{"formula": "amorphous InGaZnO4", "case": "O atom (bonded to 1 In, 1 Ga and 2 Zn; 3.45 Å from the defect) at an O vacancy (charge +2; the missing O was bonded to 1 In, 1 Ga and 1 Zn; nearest metals In at 2.1 Å, Zn at 2.2 Å, Ga at 2.4 Å, Zn at 2.9 Å and Zn at 3.0 Å)", "xc": "r²SCAN", "remark": "not checked against measurements; a learned potential made the glass; without the cell's charged background, about 0.2 eV higher per unit of positive charge; with the core hole its sign may differ", "ΔEB(O 1s, initial state) with respect to the pristine-film O average [eV]": 0.41, "initial-state contribution to the O 1s binding energy shift, referenced to the same atom with no defect present [eV]": 0.15}
{"formula": "amorphous 3:1:2 indium-gallium-zinc oxide", "case": "O atom (bonded to 3 In and 1 Zn; 2.90 Å from the defect) at interstitial H (charge -1; as a hydroxyl; nearest metals Zn at 2.3 Å, Ga at 2.4 Å, Zn at 2.7 Å, In at 2.8 Å and Ga at 2.8 Å)", "xc": "r²SCAN", "remark": "not checked against measurements; a learned potential made the glass; it may ionize in a larger cell; metals trap two of the electrons, and in HSE06 such forms are almost never as stable as charge +1; includes a lasting rearrangement of the glass; without the cell's charged background, about 0.2 eV higher per unit of positive charge; with the core hole its sign may differ", "ΔEB(O 1s, initial state) with respect to the pristine-film O average [eV]": 0.28, "initial-state contribution to the O 1s binding energy shift, referenced to the same atom with no defect present [eV]": 0.07}
{"formula": "amorphous In-Ga-Zn oxide (In:Ga:Zn = 5:1:3)", "case": "O atom (bonded to 1 Ga and 2 Zn; 3.87 Å from the defect) at interstitial H (charge +1; as a hydroxyl; nearest metals Zn at 2.3 Å, In at 2.6 Å, In at 2.7 Å, In at 2.7 Å and Zn at 3.0 Å)", "xc": "r²SCAN", "remark": "not checked against measurements; a learned potential made the glass; without the cell's charged background, about 0.2 eV higher per unit of positive charge; with the core hole its sign may differ", "ΔEB(O 1s, initial state) with respect to the pristine-film O average [eV]": 0.75, "initial-state contribution to the O 1s binding energy shift, referenced to the same atom with no defect present [eV]": 0.07}
{"formula": "amorphous 2:3:1 indium-gallium-zinc oxide", "case": "O atom (bonded to 2 Ga and 1 Zn; 1.90 Å from the defect) at interstitial H (charge +1; as a hydroxyl; nearest metals Ga at 2.4 Å, Ga at 2.5 Å, Ga at 2.8 Å, Ga at 2.8 Å and In at 3.2 Å)", "xc": "r²SCAN", "remark": "not checked against measurements; a learned potential made the glass; without the cell's charged background, about 0.2 eV higher per unit of positive charge; with the core hole its sign may differ", "ΔEB(O 1s, initial state) with respect to the pristine-film O average [eV]": 0.03, "initial-state contribution to the O 1s binding energy shift, referenced to the same atom with no defect present [eV]": 0.39}
{"formula": "a-InZnO (In:Zn = 5:1)", "case": "O atom (bonded to 2 In and 1 Zn; 1.83 Å from the defect) at an O vacancy holding two H (charge +2; as one H on metal and a hydroxyl; the missing O was bonded to 3 In; nearest metals In at 2.1 Å, In at 2.1 Å, In at 2.3 Å, In at 3.4 Å and In at 3.6 Å)", "xc": "r²SCAN", "remark": "not checked against measurements; a learned potential made the glass; includes a lasting rearrangement of the glass; without the cell's charged background, about 0.2 eV higher per unit of positive charge; with the core hole its sign may differ", "ΔEB(O 1s, initial state) with respect to the pristine-film O average [eV]": 0.08, "initial-state contribution to the O 1s binding energy shift, referenced to the same atom with no defect present [eV]": 0.60}
{"formula": "a-InGaO (In:Ga = 1:5)", "case": "O atom (bonded to 1 In and 2 Ga; 1.68 Å from the defect) at an O vacancy (charge +2; the missing O was bonded to 1 In and 3 Ga; nearest metals In at 2.0 Å, Ga at 2.2 Å, Ga at 2.4 Å, Ga at 2.8 Å and Ga at 3.3 Å)", "xc": "r²SCAN", "remark": "not checked against measurements; a learned potential made the glass; includes a lasting rearrangement of the glass; without the cell's charged background, about 0.2 eV higher per unit of positive charge; with the core hole its sign may differ", "ΔEB(O 1s, initial state) with respect to the pristine-film O average [eV]": 0.42, "initial-state contribution to the O 1s binding energy shift, referenced to the same atom with no defect present [eV]": 0.46}
{"formula": "amorphous 2:1:1 indium-gallium-zinc oxide", "case": "O atom (bonded to 4 In; 3.86 Å from the defect) at an O vacancy holding two H (charge +2; as one H on metal and a hydroxyl; the missing O was bonded to 1 In, 1 Ga and 1 Zn; nearest metals Ga at 1.8 Å, Zn at 2.1 Å, In at 2.1 Å, Ga at 3.0 Å and Zn at 3.6 Å)", "xc": "r²SCAN", "remark": "not checked against measurements; a learned potential made the glass; includes a lasting rearrangement of the glass; without the cell's charged background, about 0.2 eV higher per unit of positive charge; with the core hole its sign may differ", "ΔEB(O 1s, initial state) with respect to the pristine-film O average [eV]": 0.68, "initial-state contribution to the O 1s binding energy shift, referenced to the same atom with no defect present [eV]": 0.53}
{"formula": "a-InGaO (In:Ga = 1:2)", "case": "O atom (bonded to 3 Ga; 3.21 Å from the defect) at interstitial H (charge +1; as a hydroxyl; nearest metals Ga at 2.4 Å, Ga at 2.4 Å, Ga at 2.7 Å, Ga at 2.8 Å and Ga at 3.0 Å)", "xc": "r²SCAN", "remark": "not checked against measurements; a learned potential made the glass; includes a lasting rearrangement of the glass; without the cell's charged background, about 0.2 eV higher per unit of positive charge; with the core hole its sign may differ", "ΔEB(O 1s, initial state) with respect to the pristine-film O average [eV]": 0.30, "initial-state contribution to the O 1s binding energy shift, referenced to the same atom with no defect present [eV]": 0.05}
{"formula": "a-GaZnO (Ga:Zn = 2:1)", "case": "O atom (bonded to 2 Ga and 1 Zn; 3.26 Å from the defect) (the lower in shift of 2 such) at an O vacancy (charge +2; the missing O was bonded to 3 Ga; nearest metals Ga at 2.4 Å, Ga at 2.5 Å, Ga at 2.6 Å, Ga at 2.8 Å and Zn at 3.0 Å)", "xc": "r²SCAN", "remark": "not checked against measurements; a learned potential made the glass; includes a lasting rearrangement of the glass; without the cell's charged background, about 0.2 eV higher per unit of positive charge; with the core hole its sign may differ", "ΔEB(O 1s, initial state) with respect to the pristine-film O average [eV]": -0.67, "initial-state contribution to the O 1s binding energy shift, referenced to the same atom with no defect present [eV]": -0.27}
{"formula": "amorphous 4:2:3 indium-gallium-zinc oxide", "case": "O atom (bonded to 2 In and 1 Zn; 3.06 Å from the defect) at an O vacancy holding two H (charge +2; as one H on metal and a hydroxyl; the missing O was bonded to 4 In; nearest metals In at 2.1 Å, In at 2.3 Å, In at 2.6 Å, In at 2.6 Å and In at 3.3 Å)", "xc": "r²SCAN", "remark": "not checked against measurements; a learned potential made the glass; without the cell's charged background, about 0.2 eV higher per unit of positive charge; with the core hole its sign may differ", "ΔEB(O 1s, initial state) with respect to the pristine-film O average [eV]": -0.23, "initial-state contribution to the O 1s binding energy shift, referenced to the same atom with no defect present [eV]": 0.03}
{"formula": "amorphous 1:1:4 indium-gallium-zinc oxide", "case": "O atom (bonded to 3 Zn; to 4 Zn without the defect; 2.75 Å from the defect) at an O vacancy (charge +2; the missing O was bonded to 1 In, 1 Ga and 2 Zn; nearest metals Ga at 2.0 Å, Zn at 2.1 Å, Zn at 2.6 Å, In at 2.7 Å and Zn at 3.2 Å)", "xc": "r²SCAN", "remark": "not checked against measurements; a learned potential made the glass; includes a lasting rearrangement of the glass; without the cell's charged background, about 0.2 eV higher per unit of positive charge; with the core hole its sign may differ", "ΔEB(O 1s, initial state) with respect to the pristine-film O average [eV]": 0.02, "initial-state contribution to the O 1s binding energy shift, referenced to the same atom with no defect present [eV]": 0.52}
{"formula": "amorphous In2O3", "case": "O atom (bonded to 4 In; 3.67 Å from the defect) at an O vacancy (charge 0; the missing O was bonded to 3 In; nearest metals In at 1.7 Å, In at 2.0 Å, In at 2.6 Å, In at 3.8 Å and In at 3.8 Å)", "xc": "r²SCAN", "remark": "not checked against measurements; a learned potential made the glass; it may ionize in a larger cell; with the core hole its sign may differ", "ΔEB(O 1s, initial state) with respect to the pristine-film O average [eV]": -0.15, "initial-state contribution to the O 1s binding energy shift, referenced to the same atom with no defect present [eV]": -0.02}
{"formula": "a-InGaO (In:Ga = 1:1)", "case": "O atom (bonded to 2 In and 1 Ga; 3.91 Å from the defect) at interstitial H (charge -1; as a hydroxyl; nearest metals Ga at 2.3 Å, In at 2.5 Å, In at 2.8 Å, In at 3.1 Å and In at 3.4 Å)", "xc": "r²SCAN", "remark": "not checked against measurements; a learned potential made the glass; metals trap two of the electrons, and in HSE06 such forms are almost never as stable as charge +1; includes a lasting rearrangement of the glass; without the cell's charged background, about 0.2 eV higher per unit of positive charge; with the core hole its sign may differ", "ΔEB(O 1s, initial state) with respect to the pristine-film O average [eV]": -0.32, "initial-state contribution to the O 1s binding energy shift, referenced to the same atom with no defect present [eV]": 0.11}
{"formula": "amorphous Ga2O3", "case": "O atom (bonded to 3 Ga; 2.70 Å from the defect) at an O vacancy holding one H (charge -1; as H on metal; the missing O was bonded to 3 Ga; nearest metals Ga at 1.1 Å, Ga at 1.6 Å, Ga at 2.5 Å, Ga at 3.1 Å and Ga at 3.4 Å)", "xc": "r²SCAN", "remark": "not checked against measurements; a learned potential made the glass; metals trap two of the electrons, and in HSE06 such forms are almost never as stable as charge +1; without the cell's charged background, about 0.2 eV higher per unit of positive charge; with the core hole its sign may differ", "ΔEB(O 1s, initial state) with respect to the pristine-film O average [eV]": 0.16, "initial-state contribution to the O 1s binding energy shift, referenced to the same atom with no defect present [eV]": 0.04}
{"formula": "amorphous 1:3:2 indium-gallium-zinc oxide", "case": "O atom (bonded to 3 Ga; 2.71 Å from the defect) at an O vacancy holding one H (charge -1; as H on metal; the missing O was bonded to 2 Ga and 1 Zn; nearest metals Zn at 1.2 Å, Ga at 1.8 Å, Ga at 2.2 Å, Zn at 3.1 Å and Zn at 3.6 Å)", "xc": "r²SCAN", "remark": "not checked against measurements; a learned potential made the glass; metals trap two of the electrons, and in HSE06 such forms are almost never as stable as charge +1; includes a lasting rearrangement of the glass; without the cell's charged background, about 0.2 eV higher per unit of positive charge; with the core hole its sign may differ", "ΔEB(O 1s, initial state) with respect to the pristine-film O average [eV]": 0.18, "initial-state contribution to the O 1s binding energy shift, referenced to the same atom with no defect present [eV]": -0.15}
{"formula": "a-InZnO (In:Zn = 1:2)", "case": "O atom (bonded to 2 In and 2 Zn; 3.31 Å from the defect) at interstitial H (charge -1; as a hydroxyl; nearest metals In at 2.6 Å, Zn at 2.7 Å, In at 2.8 Å, Zn at 2.8 Å and Zn at 2.9 Å)", "xc": "r²SCAN", "remark": "not checked against measurements; a learned potential made the glass; metals trap two of the electrons, and in HSE06 such forms are almost never as stable as charge +1; includes a lasting rearrangement of the glass; without the cell's charged background, about 0.2 eV higher per unit of positive charge; with the core hole its sign may differ", "ΔEB(O 1s, initial state) with respect to the pristine-film O average [eV]": -0.07, "initial-state contribution to the O 1s binding energy shift, referenced to the same atom with no defect present [eV]": -0.22}
{"formula": "amorphous In-Ga-Zn oxide (In:Ga:Zn = 5:1:6)", "case": "O atom (bonded to 2 In and 1 Zn; 3.88 Å from the defect) at interstitial H (charge -1; as a hydroxyl; nearest metals Zn at 2.3 Å, Zn at 2.3 Å, Zn at 2.5 Å, In at 2.6 Å and Ga at 2.7 Å)", "xc": "r²SCAN", "remark": "not checked against measurements; a learned potential made the glass; it may ionize in a larger cell; metals trap two of the electrons, and in HSE06 such forms are almost never as stable as charge +1; includes a lasting rearrangement of the glass; without the cell's charged background, about 0.2 eV higher per unit of positive charge; with the core hole its sign may differ", "ΔEB(O 1s, initial state) with respect to the pristine-film O average [eV]": -0.48, "initial-state contribution to the O 1s binding energy shift, referenced to the same atom with no defect present [eV]": -0.35}
{"formula": "amorphous 1:1:2 indium-gallium-zinc oxide", "case": "O atom (bonded to 2 In and 2 Zn; 3.64 Å from the defect) at an O vacancy holding one H (charge +1; as H on metal; the missing O was bonded to 1 In and 3 Zn; nearest metals Zn at 1.8 Å, In at 2.1 Å, Zn at 2.3 Å, Zn at 2.5 Å and Zn at 3.6 Å)", "xc": "r²SCAN", "remark": "not checked against measurements; a learned potential made the glass; without the cell's charged background, about 0.2 eV higher per unit of positive charge; with the core hole its sign may differ", "ΔEB(O 1s, initial state) with respect to the pristine-film O average [eV]": 0.64, "initial-state contribution to the O 1s binding energy shift, referenced to the same atom with no defect present [eV]": 0.14}
{"formula": "amorphous 1:3:6 indium-gallium-zinc oxide", "case": "O atom (bonded to 2 Ga and 1 Zn; 3.03 Å from the defect) at an O vacancy (charge 0; the missing O was bonded to 2 Ga and 1 Zn; nearest metals Ga at 1.3 Å, Ga at 1.7 Å, Zn at 2.3 Å, Ga at 3.1 Å and Zn at 3.1 Å)", "xc": "r²SCAN", "remark": "not checked against measurements; a learned potential made the glass; with the core hole its sign may differ", "ΔEB(O 1s, initial state) with respect to the pristine-film O average [eV]": -0.11, "initial-state contribution to the O 1s binding energy shift, referenced to the same atom with no defect present [eV]": -0.15}
{"formula": "amorphous In-Ga-Zn oxide (In:Ga:Zn = 2:2:1)", "case": "O atom (bonded to 2 In and 1 Ga; 3.22 Å from the defect) at interstitial H (charge -1; as a hydroxyl; nearest metals Ga at 2.3 Å, In at 2.7 Å, Ga at 2.9 Å, In at 2.9 Å and Ga at 2.9 Å)", "xc": "r²SCAN", "remark": "not checked against measurements; a learned potential made the glass; metals trap two of the electrons, and in HSE06 such forms are almost never as stable as charge +1; without the cell's charged background, about 0.2 eV higher per unit of positive charge; with the core hole its sign may differ", "ΔEB(O 1s, initial state) with respect to the pristine-film O average [eV]": -0.11, "initial-state contribution to the O 1s binding energy shift, referenced to the same atom with no defect present [eV]": -0.03}
{"formula": "amorphous 2:1:2 indium-gallium-zinc oxide", "case": "O atom (bonded to 1 In and 3 Ga; 3.34 Å from the defect) at interstitial H (charge +1; as a hydroxyl; nearest metals Ga at 2.3 Å, Zn at 2.4 Å, Ga at 2.5 Å, Ga at 2.9 Å and In at 3.3 Å)", "xc": "r²SCAN", "remark": "not checked against measurements; a learned potential made the glass; includes a lasting rearrangement of the glass; without the cell's charged background, about 0.2 eV higher per unit of positive charge; with the core hole its sign may differ", "ΔEB(O 1s, initial state) with respect to the pristine-film O average [eV]": 0.42, "initial-state contribution to the O 1s binding energy shift, referenced to the same atom with no defect present [eV]": 0.02}
{"formula": "amorphous 3:1:1 indium-gallium-zinc oxide", "case": "O atom (bonded to 3 In and 1 Zn; 3.87 Å from the defect) at an O vacancy holding two H (charge +2; as one H on metal and a hydroxyl; the missing O was bonded to 1 In and 3 Zn; nearest metals In at 2.0 Å, Zn at 2.1 Å, Zn at 2.3 Å, Zn at 2.8 Å and Zn at 3.1 Å)", "xc": "r²SCAN", "remark": "not checked against measurements; a learned potential made the glass; without the cell's charged background, about 0.2 eV higher per unit of positive charge; with the core hole its sign may differ", "ΔEB(O 1s, initial state) with respect to the pristine-film O average [eV]": 0.54, "initial-state contribution to the O 1s binding energy shift, referenced to the same atom with no defect present [eV]": 0.04}
{"formula": "a-InZnO (In:Zn = 1:3)", "case": "O atom (bonded to 2 In and 2 Zn; 3.33 Å from the defect) at interstitial H (charge +1; as a hydroxyl; nearest metals Zn at 2.5 Å, Zn at 2.5 Å, Zn at 2.5 Å, Zn at 2.6 Å and Zn at 2.7 Å)", "xc": "r²SCAN", "remark": "not checked against measurements; a learned potential made the glass; without the cell's charged background, about 0.2 eV higher per unit of positive charge; with the core hole its sign may differ", "ΔEB(O 1s, initial state) with respect to the pristine-film O average [eV]": -0.03, "initial-state contribution to the O 1s binding energy shift, referenced to the same atom with no defect present [eV]": -0.01}
{"formula": "a-GaZnO (Ga:Zn = 1:5)", "case": "O atom (of a hydroxyl; neighbours Zn at 1.92 Å (which has 4 O), Zn at 2.03 Å (4 O), Zn at 2.14 Å (4 O); H at 0.993 Å; 0.99 Å from the defect) at interstitial H (charge -1; as a hydroxyl; nearest metals Zn at 2.4 Å, Zn at 2.4 Å, Zn at 2.6 Å, Zn at 2.6 Å and Zn at 2.7 Å)", "xc": "r²SCAN", "remark": "not checked against measurements; a learned potential made the glass; metals trap two of the electrons, and in HSE06 such forms are almost never as stable as charge +1; includes a lasting rearrangement of the glass; without the cell's charged background, about 0.2 eV higher per unit of positive charge; with the core hole its sign may differ", "ΔEB(O 1s, initial state) with respect to the pristine-film O average [eV]": 0.81, "initial-state contribution to the O 1s binding energy shift, referenced to the same atom with no defect present [eV]": 1.00}
{"formula": "a-GaZnO (Ga:Zn = 5:1)", "case": "O atom (bonded to 3 Ga; 3.56 Å from the defect) at an O vacancy (charge +2; the missing O was bonded to 4 Ga; nearest metals Ga at 1.9 Å, Ga at 2.1 Å, Ga at 2.2 Å, Ga at 2.4 Å and Ga at 3.6 Å)", "xc": "r²SCAN", "remark": "not checked against measurements; a learned potential made the glass; without the cell's charged background, about 0.2 eV higher per unit of positive charge; with the core hole its sign may differ", "ΔEB(O 1s, initial state) with respect to the pristine-film O average [eV]": 0.20, "initial-state contribution to the O 1s binding energy shift, referenced to the same atom with no defect present [eV]": 0.19}